| crystal | space group | case | theory | result |
|---|---|---|---|---|
| K3Ta2S11(11-1) surface | C2/c, #15 | terminated by KS over KS and S | r2SCAN+rVV10 | surface energy 0.18 J/m² |
| Sc2O3 | Ia-3 | Cu migration by the interstitial mechanism, bixbyite, charge +2, unpaired electrons: 1 | hybrid DFT (HSE06) | migration barrier (in all three dimensions) 0.79 eV |